compound & symmetry & case & theory & remark & ω_max(Γ) [cm^-1] \\
\hline
MgCdS2 & P3m1 & -1% uniaxial strain along [1-100] & DFT-PBEsol & without LO-TO splitting & 330 \\
Sb3GaN4 & P3m1 & - & N12 & without LO-TO splitting & 711 \\